DFT results

| Crystal | Symmetry | System | Theory | Result |
|---|---|---|---|---|
| Ti2TaMoSi4 | Pmm2 | +1.5% biaxial strain in the (001) plane | r2SCAN | atomic volume 15.1 Å³ per atom |
| Mg₂Pb₃S₄Se | Imm2 | +1% biaxial strain in the (001) plane | PET-MAD-S 1.6 (machine-learned potential) | energy difference ΔE with respect to the unstrained lattice 1.466 meV per atom; half-trace of the in-plane stress tensor (compression negative) 0.975 GPa |
| Ti₄CrN₅ | R3̄m | at 6 GPa | PBE | lattice parameter a 2.984 Å; lattice constant c 35.91 Å; crystal density 5.641 g/cm^3; ⟨d_NN⟩ 2.091 Å; distance from titanium to the closest atom in its first coordination shell 2.102 Å; longest Ti–X distance (X = first-shell neighbor) 2.116 Å |
| ZrTiSiGe | Pmm2 | +3% uniaxial strain along [100] | PET-OMat-S (machine-learned potential) | energy difference ΔE with respect to the unstrained lattice 6.456 meV per atom; σ_uniaxial (tensile > 0) 3.829 GPa |